{"formula": "monoclinic Cu8Cs3Se6", "sg": "C2/m, monoclinic", "xc": "r2SCAN+rVV10", "density [g/cm³]": 6.16, "energy above competing phases [meV/atom]": 19, "cohesive energy [eV/atom]": 3.61, "states at Fermi level [per eV per atom]": 0.31}
{"formula": "monoclinic HgPb3Br6", "sg": "P21/m, monoclinic", "xc": "r2SCAN+rVV10", "volume [Å³/atom]": 31.2}
{"formula": "orthorhombic ZnCa2Ge", "sg": "Pmn21, orthorhombic", "xc": "r²SCAN", "volume [Å³/atom]": 25.3}
{"formula": "rhombohedral uranium monoxide", "sg": "R-3m, rhombohedral", "xc": "r2SCAN+U", "shear modulus [GPa]": 66.1, "Young's modulus [GPa]": 170}